formula	system	method	remark	²⁹Si a_iso [MHz]	anisotropic ²⁹Si hyperfine constant b (A∥ = a + 2b) [MHz]
3C-CSi	oxygen incorporated on the carbon sublattice complexed with a carbon-on-silicon antisite, 3C polytype, charge +1, spin 1/2, about C3v symmetry, nucleus: Si with 4 C at 1.87 to 1.92 Å, 2.67 Å from the atom with the most spin, mean of 3 alike	DD-PBE0 on HSE06 geometries	the isotropic part lacks core polarization	-43.4	-3.10
c-Si	lithium in an interstitial position complexed with zinc on a lattice site, charge 0, spin 1/2, about C1 symmetry, nucleus: Si with 4 Si at 2.35 to 2.36 Å, 3.81 Å from the atom with the most spin	HSE06	probably depends on the cell's size; the isotropic part lacks core polarization	-6.70	-3.52